First-principles data

1. orthorhombic ordered Hg0.5Cd0.5S [No. 31]: r²SCAN+rVV10 per-atom electron population of the occupied Hg(5d) states 10, DOS-weighted average of E − E_VBM over occupied Hg 5d states -6.29 eV, per-atom electron population of the occupied Cd(4d) states 10, DOS-weighted average of E − E_VBM over occupied Cd 4d states -7.89 eV, per-atom electron population of the occupied S(3p) states 5.1, DOS-weighted average of E − E_VBM over occupied S 3p states -2.41 eV
2. hexagonal InTe [No. 187]: r²SCAN+rVV10 per-atom electron population of the occupied In(5s) states 1.2, DOS-weighted average of E − E_VBM over occupied In 5s states -5.99 eV, per-atom electron population of the occupied In(5p) states 1.8, per-atom electron population of the occupied Te(5s) states 1.7, DOS-weighted average of E − E_VBM over occupied Te 5s states -11.33 eV, per-atom electron population of the occupied Te(5p) states 4.3
3. monoclinic AuRhS2 [No. 15]: r2SCAN meta-GGA per-atom electron population of the occupied Au(5d) states 9.6, DOS-weighted average of E − E_VBM over occupied Au 5d states -3.46 eV, per-atom electron population of the occupied Rh(4d) states 7.8, DOS-weighted average of E − E_VBM over occupied Rh 4d states -2.84 eV, per-atom electron population of the occupied S(3p) states 4.5, DOS-weighted average of E − E_VBM over occupied S 3p states -4.16 eV
4. monoclinic Rb2Au2P2S6 [No. 12]: r²SCAN+rVV10 per-atom electron population of the occupied Rb(4p) states 6.0, DOS-weighted average of E − E_VBM over occupied Rb 4p states -9.99 eV, per-atom electron population of the occupied Au(5d) states 9.6, DOS-weighted average of E − E_VBM over occupied Au 5d states -2.95 eV, per-atom electron population of the occupied P(3p) states 2.9, per-atom electron population of the occupied S(3p) states 4.6
5. monoclinic Rb2TeSe4 [No. 12]: r²SCAN+rVV10 per-atom electron population of the occupied Se(4p) states 4.5, DOS-weighted average of E − E_VBM over occupied Se 4p states -2.52 eV
6. monoclinic ordered SrIn1.5Ga0.5 [No. 8]: r2SCAN meta-GGA per-atom electron population of the occupied Ga(4p) states 2.5, occupied Ga 4p band centre relative to EF -2.62 eV
7. triclinic C12H9BrClN3O4 [No. 2]: r²SCAN+rVV10 per-atom electron population of the occupied C(2p) states 2.6, DOS-weighted average of E − E_VBM over occupied C 2p states -5.24 eV, per-atom electron population of the occupied H(1s) states 0.6, DOS-weighted average of E − E_VBM over occupied H 1s states -6.60 eV, per-atom electron population of the occupied O(2p) states 4.5, DOS-weighted average of E − E_VBM over occupied O 2p states -3.28 eV
8. orthorhombic Sc2MnFeGe2 [No. 72]: r2SCAN meta-GGA per-atom electron population of the occupied Ge(4s) states 1.4, occupied Ge 4s band centre relative to EF -9.08 eV, per-atom electron population of the occupied Ge(4p) states 3.5, occupied Ge 4p band centre relative to EF -2.88 eV